Calculated properties

Compound	Theory	Remark	log10 of the compensating charge density in cm⁻³
WSe2:Nb ([Nb] = 10^20.7 cm⁻³, growth temperature 900 °C, anion share 0.5)	VASP (PBEsol with hybrid band edges)	an upper limit	12